First-principles data

Hf2N2S (space group P-3m1) | DFT-r2SCAN | NN Hf–N separation: 2.11 Å | NN Hf–S separation: 2.81 Å
La6CoIn2C (space group R-3) | DFT-r2SCAN | NN La–C separation: 2.61 Å | NN La–Co separation: 2.74 Å | NN La–In separation: 3.40 Å
MgZn2O3 (space group Immm) | DFT-r2SCAN | NN Mg–O separation: 2.10 Å | NN Zn–O separation: 2.12 Å
BaYSe2 (space group R-3m) | r2SCAN+rVV10 | NN Y–Se separation: 2.91 Å | NN Ba–Se separation: 3.23 Å